Compound  Space group  System  Functional  Remark  Result
rhombohedral CuMnIn<sub>4</sub>S<sub>8</sub>  R3m  temp. 600 K  r²SCAN  metallic, and in good metals electrons carry most of the heat; the lattice part leaves out scattering by electrons, so may be too high  κ<sub>ph</sub> ∥ a 1.8 W/m·K; lattice thermal conductivity κ<sub>l</sub> in the b direction 1.8 W/m·K; lattice thermal conductivity κ<sub>l</sub> in the c direction 1.6 W/m·K
orthorhombic SrY<sub>2</sub>O<sub>4</sub>  Cmcm  hole-type charge carriers  r²SCAN + SOC  -  maximum PF/τ at 300 K 14 ×10¹⁰ W/(m K² s); maximum PF/τ at 600 K 28 ×10¹⁰ W/(m K² s); maximum PF/τ at 900 K 34 ×10¹⁰ W/(m K² s)